First-principles data

DFT-PBEsol predicts that Fe₂Pt₃Ni in No. 10 has a density of states within about 0.2 eV of the Fermi level of 0.969 states/eV per atom, a spin polarisation near the Fermi level of -55.00 % and a largest spin moment on one atom of 2.955 μB. DFT-PBEsol predicts that Th₂CoAu₃ in No. 187 has a density of states within about 0.2 eV of the Fermi level of 1.132 states/eV per atom, a spin polarisation near the Fermi level of -31.81 % and a largest spin moment on one atom of 1.103 μB. DFT-r2SCAN predicts that Pd₂GeSi in No. 31 has a density of states within about 0.2 eV of the Fermi level of 0.231 states/eV per atom. DFT (LDA) gives PdAl₂Si₂ in No. 164 a density of states within about 0.2 eV of the Fermi level of 0.304 states/eV per atom. DFT-PBEsol predicts that TiGeSi in Fdd2 (+1.5% uniaxial strain along [010], other dimensions held) has a density of states within about 0.2 eV of the Fermi level of 0.378 states/eV per atom, an energy relative to the unstrained cell of 3.963 meV/atom and a uniaxial stress, positive in tension of 5.502 GPa. RPBE gives MoSi2-type Hf2Cu in I4/mmm (+2.4% uniaxial strain along [001]) a density of states within about 0.2 eV of the Fermi level of 0.488 states/eV per atom and a mean Fermi velocity of 4.117 10⁵ m/s. DFT-r2SCAN gives Fe3NiN in Pm-3m a density of states within about 0.2 eV of the Fermi level of 0.644 states/eV per atom and a spin polarisation near the Fermi level of -77.22 %. DFT-PBEsol gives Au2CuInSn4 in P2/m a density of states within about 0.2 eV of the Fermi level of 0.413 states/eV per atom. DFT-PBE gives V₂RuFe in No. 123 a density of states within about 0.2 eV of the Fermi level of 1.200 states/eV per atom, a mean Fermi velocity of 2.238 10⁵ m/s, a spin polarisation near the Fermi level of 41.76 % and a largest spin moment on one atom of 1.470 μB. DFT-r2SCAN gives Nb₃MoCrN₅ in No. 156 (at p = 3 GPa) a density of states within about 0.2 eV of the Fermi level of 0.423 states/eV per atom. MS2 predicts that Ge₂HfNbO₆ in No. 107 (at p = 6 GPa) has a density of states within about 0.2 eV of the Fermi level of 0.260 states/eV per atom. DFT-PBE predicts that hcp Al has a density of states within about 0.2 eV of the Fermi level of 0.413 states/eV per atom, a mean Fermi velocity of 15.15 10⁵ m/s, a shear modulus (Hill average) of 20.20 GPa, a Young's modulus (Hill average) of 55.61 GPa, an elastic constant C11 of 113.8 GPa and an elastic constant C12 of 59.08 GPa. Measurements on Al (fcc, Fm-3m) find a shear modulus of 26.1 GPa (polycrystal) and a Young's modulus of 70 GPa. DFT-PBEsol predicts that rock-salt SnAs in Fm-3m (at 4 GPa) has a density of states within about 0.2 eV of the Fermi level of 0.295 states/eV per atom, a mean Fermi velocity of 15.64 10⁵ m/s, a Drude plasma energy (mean over directions) of 9.197 eV and a resistivity times mean free path, ρλ (mean over directions) of 8.965 10⁻¹⁶ Ω m². DFT-r2SCAN predicts that Pd₆GeSi₂ in No. 189 (+1% strain applied along the [112̄0] axis) has a density of states within about 0.2 eV of the Fermi level of 0.223 states/eV per atom, an energy relative to the unstrained cell of 0.294 meV/atom and a uniaxial stress, positive in tension of 0.655 GPa. DFT-PBEsol predicts that InAuCu in Imma has a density of states within about 0.2 eV of the Fermi level of 0.356 states/eV per atom. DFT-PBE gives In₃N₂As in No. 156 a density of states within about 0.2 eV of the Fermi level of 0.167 states/eV per atom, a Drude plasma energy (mean over directions) of 2.205 eV, a Drude plasma energy (in the basal plane) of 2.475 eV, a Drude plasma energy (along c) of 1.527 eV, a resistivity times mean free path, ρλ (mean over directions) of 51.32 10⁻¹⁶ Ω m² and a resistivity times mean free path, ρλ (in the basal plane) of 42.42 10⁻¹⁶ Ω m².